r2SCAN+D3(BJ) gives a Cl$_{\mathrm{Se}}$ center (site 2 of 3) in NiPd$_{3}$Se$_{8}$ (C2/m) (1 in 24) a density of states within about 0.4 eV of the Fermi level of 0.410 states/eV per atom.

r2SCAN meta-GGA predicts that a Ga$_{\mathrm{Ge}}$ center in AgPdSrGe$_{2}$ (I-4m2) (1 in 10) has a density of states within about 0.4 eV of the Fermi level of 0.440 states/eV per atom.